Calculated properties

At the r2SCAN+rVV10 level, the band of the skeletal bend at CH bonded to two C and Ru (mixed with the antisymmetric Ru-C stretch of CH bonded to two C and Ru; the higher in wavenumber of 2 such; one mode per cell) at the reacting site after the step Ru(chd)(CO)3 → Ru(chd)(CO)2* + CO (chd = 1,3-cyclohexadiene) on α-cristobalite SiO2(101) with a single-silanol density of 4.9 nm⁻² (simulation cell of 1.6 nm²) (remark: not checked against measurements; the product may have lower forms) shows an out-of-plane IR intensity per cell of 0.3 km/mol.